Simulation summary

When K₃GeSe₃ (space group C2/m) (biaxially strained by -2.4% in the (010) plane) is calculated with HSE06, the theoretical minimum direct energy gap is 2.924 eV.
When cubic Cs2NaAlF6 (space group Fm-3m) (+2% biaxial strain in the (001) plane) is calculated with PBEsol, the theoretical minimum direct energy gap is 6.860 eV.
We ran evGW0@PBEsol on Ba4BiTaO8 (space group Cmmm) and found that its theoretical minimum direct energy gap is 3.367 eV.
When Rb₃PSe₄ (space group I4̄3m) is calculated with evGW0@PBEsol, the theoretical minimum direct energy gap is 3.959 eV.